DFT results

PBEsol on HSE06 geometries gives C_{Ge}–N_{Ge} in diamond-cubic Ge (Fd3̄m) (at the measured lattice, charge -2, spin 1/2, about C1 symmetry, nucleus: Ge with 4 Ge at 2.46 to 2.52 Å, 5.59 Å from the atom with the most spin) (remark: probably depends on the cell's size; the isotropic part lacks core polarization) a ⁷³Ge Fermi contact hyperfine interaction of -9.93 MHz and a b(⁷³Ge) (hyperfine tensor with A∥ = a + 2b) of -1.27 MHz.

DD-PBE0 on HSE06 geometries gives vanadium at the Ge position in rutile GeO₂ (P4₂/mnm) (charge -1, spin 1, about D2h symmetry, nucleus: Ge with 6 O at 1.84 to 1.93 Å, 2.87 Å from the atom with the most spin, mean of 2 alike) (remark: the isotropic part lacks core polarization) a ⁷³Ge Fermi contact hyperfine interaction of -13.2 MHz and a b(⁷³Ge) (hyperfine tensor with A∥ = a + 2b) of -0.17 MHz.

DD-PBE0 on HSE06 geometries predicts that Ge_{Al}–Ge_{Al} in wurtzite AlN (P6₃mc) (charge -1, spin 1/2, about Cs symmetry, nucleus: Ge with 3 N at 2.02 to 2.04 Å, part of the defect, 2.81 Å from the atom with the most spin) (remark: this charge is never the stable one; the isotropic part lacks core polarization) has a ⁷³Ge Fermi contact hyperfine interaction of -97.8 MHz and a b(⁷³Ge) (hyperfine tensor with A∥ = a + 2b) of -4.43 MHz.

HSE06 predicts that Fe_{Ga}–Ge_{Ga} in beta-Ga₂O₃ (charge 0, spin 2, on the Ga site with 4 O at a mean 1.84 Å and the Ga site with 6 O at a mean 2.00 Å, about C1 symmetry, nucleus: Ge with 4 O at 1.73 to 1.78 Å, part of the defect, 3.32 Å from the atom with the most spin) (remark: the isotropic part lacks core polarization) has a ⁷³Ge Fermi contact hyperfine interaction of -0.34 MHz and a b(⁷³Ge) (hyperfine tensor with A∥ = a + 2b) of 0.06 MHz.

r2SCAN on HSE06 geometries gives P on Ge's site next to Sb on Si's site in zinc-blende SiGe (F-43m) (an ordered alloy, charge +1, spin 1/2, about C3v symmetry, nucleus: Ge with 4 Si at 2.39 to 2.40 Å, 8.19 Å from the atom with the most spin, mean of 3 alike) (remark: the isotropic part lacks core polarization) a ⁷³Ge Fermi contact hyperfine interaction of -12.2 MHz and a b(⁷³Ge) (hyperfine tensor with A∥ = a + 2b) of -0.57 MHz.

HSE06 predicts that Ga on Si's site next to Ge on Si's site in α-quartz SiO2 (P3221) (charge 0, spin 1/2, about C1 symmetry, nucleus: Ge with 4 O at 1.71 to 1.81 Å, part of the defect, 1.81 Å from the atom with the most spin) (remark: HSE06, which gave the structure, may spread the hole too far; the isotropic part lacks core polarization) has a ⁷³Ge Fermi contact hyperfine interaction of 17.1 MHz and a b(⁷³Ge) (hyperfine tensor with A∥ = a + 2b) of 0.41 MHz.

HSE06 gives Be on Si's site next to Ge on Si's site in 4H-SiC (P63mc) (4H polytype, charge -1, spin 1/2, on the hexagonal site of Si and the hexagonal site of Si, about C1 symmetry, nucleus: Ge with 4 C at 1.94 to 1.98 Å, part of the defect, 4.84 Å from the atom with the most spin) (remark: the isotropic part lacks core polarization) a ⁷³Ge Fermi contact hyperfine interaction of 2.65 MHz and a b(⁷³Ge) (hyperfine tensor with A∥ = a + 2b) of -1.44 MHz.

r2SCAN on HSE06 geometries predicts that Ge_{Zr}–Fᵢ in monoclinic ZrO₂ (P2₁/c) (charge 0, spin 1/2, about C1 symmetry, nucleus: Ge with 4 O at 1.80 to 1.83 Å, part of the defect, 3.57 Å from the atom with the most spin) (remark: a lower, rearranged state exists; the isotropic part lacks core polarization) has a ⁷³Ge Fermi contact hyperfine interaction of 0.16 MHz and a b(⁷³Ge) (hyperfine tensor with A∥ = a + 2b) of -0.04 MHz.